Computed values

Crystal & Space group & Functional & ΔE_f [eV atom⁻¹] \\
\hline
Li2 S3 Ti1 & C2/m & r2SCAN & -1.55 \\
Cr2CoIr & P4/mmm & r2SCAN & -0.02 \\
In3 Pt12 V1 & P4/mmm & r2SCAN & -0.47 \\
Br6 Ce1 Na2 & P-31c & r2SCAN+rVV10 & -1.77 \\
Ce1 Cu2 Gd1 O2 S2 & P4mm & r2SCAN & -2.21 \\
Pd3 Te8 V1 & C2/m & r2SCAN+rVV10 & -0.35 \\
C12H18NiO4 & P-1 & r2SCAN+rVV10 & -0.33 \\
Na2NiH6 & Fm-3m & r2SCAN & -0.25 \\
As1 K1 O6 Pu1 & P-1 & r2SCAN & -2.19 \\
Sr3Zn2Si3 & Cmcm & r2SCAN & -0.45 \\
La3NiAg & C2/m & r2SCAN & -0.20 \\
Cl6 Cu1 K2 Yb1 & Fm-3m & r2SCAN+rVV10 & -2.04 \\
Ca2TiIr4Si3 & P-4m2 & r2SCAN & -0.98 \\
Ga1 In1 Te1 & P3m1 & r2SCAN+rVV10 & -0.18 \\
Cu1 Na1 Pa1 S3 & Cmcm & r2SCAN & -1.45 \\
Ag1 Au1 Ba2 Sb2 & P-6m2 & r2SCAN+rVV10 & -0.99 \\
Li2 Mg1 O6 Pt2 & C2/m & r2SCAN & -1.52 \\
Al2 Ni1 Si2 & Immm & r2SCAN & -0.23 \\
Co2 Y3 & Cmmm & r2SCAN & -0.05 \\
Cs4BaCa3F12 & Im-3m & r2SCAN & -3.68 \\
Ca1 Co1 La3 & Pm-3m & r2SCAN & 0.03 \\
TiHSeBr & R3m & r2SCAN+rVV10 & -1.04 \\
Cs3 Na1 Np2 Te6 & C2/m & r2SCAN+rVV10 & -1.26 \\
Ni5 Si1 & Cmmm & r2SCAN & -0.26 \\